According to DFT (r2SCAN), Hf5C4N in No. 166 has an enthalpy of formation of -1.3 eV atom⁻¹.

At the DFT (r2SCAN) level, Li3As4O12 in No. 2 shows an enthalpy of formation of -1.5 eV atom⁻¹.

According to DFT (r2SCAN), CsTi2As2O in No. 123 has an enthalpy of formation of -1.5 eV atom⁻¹.

At the DFT (r2SCAN) level, LuAl3C3 in No. 160 shows an enthalpy of formation of -0.5 eV atom⁻¹.

At the r2SCAN+rVV10 level, Mg8SbP3N12 in Cm shows an enthalpy of formation of -1.0 eV atom⁻¹.

At the DFT (r2SCAN) level, UPt6Ga in No. 123 shows an enthalpy of formation of -0.6 eV atom⁻¹.

At the r2SCAN+rVV10 level, Rb4LiSc2CuP4 in No. 23 shows an enthalpy of formation of -0.8 eV atom⁻¹.

According to r2SCAN+rVV10, Cd3I5 in No. 12 has an enthalpy of formation of -0.6 eV atom⁻¹.